Computed values

[DFT-PBEsol] TiSi2 (Fddd), Nb randomly substituted for Ti, 2.9 defects per 100 lattice sites, i.e. 9% of the Ti sublattice: g(E_F), electronic density of states per atom at the Fermi level = 0.35 states/(eV atom)
[RPBE on rescaled r2SCAN geometries] Pt2Si (I4/mmm), freestanding 0.61-nm-thick (112)-oriented thin film, number of atomic layers N = 3: g(E_F), electronic density of states per atom at the Fermi level = 0.256 states/(eV atom)
[DFT-PBEsol] NiAl (Pm-3m), Ga randomly substituted for Al, 25.0 defects per 100 lattice sites, i.e. 50% of the Al sublattice: g(E_F), electronic density of states per atom at the Fermi level = 0.39 states/(eV atom)
[PBEsol on rescaled r2SCAN geometries] MoP (P-6m2), freestanding 3.02-nm-thick (0001)-oriented thin film, thickness 19 atomic layers, two Mo-terminated surfaces, plus an ordered top-side F adlayer, areal density 5.5 at./nm²: density of states at the Fermi energy per conductor atom = 0.572 states/(eV atom)
[DFT (r2SCAN)] Pd2Al3 (P-3m1), freestanding 0.42-nm-thick (11-20)-oriented thin film, number of atomic layers N = 2: g(E_F), electronic density of states per atom at the Fermi level = 0.720 states/(eV atom)
[PBEsol on rescaled r2SCAN geometries] W (Im-3m), freestanding 1.12-nm-thick (110)-oriented thin film, 5 layers of atoms, upper face decorated with ordered oxygen adatoms at an areal density of 7 nm⁻²: density of states at the Fermi energy per conductor atom = 0.585 states/(eV atom)
[r2SCAN on PBEsol geometries] YSi (Cmcm), site-exchange disorder, S_LRO = 0.75, versus 1 for the ordered crystal and 0 for random site occupancy (remark: the lattice partly rebuilt itself on relaxing; a cell changed shape, which a film might not allow): g(E_F), electronic density of states per atom at the Fermi level = 0.55 states/(eV atom), E − E_perfect per atom = 0.282 eV atom⁻¹
[DFT (r2SCAN)] Al3Ir (P63/mmc), free-standing 0.95 nm diameter [2-1-10] nanowire, 20 atoms per repeat, as Al15Ir5 (remark: another spin state competes): g(E_F), electronic density of states per atom at the Fermi level = 0.392 states/(eV atom)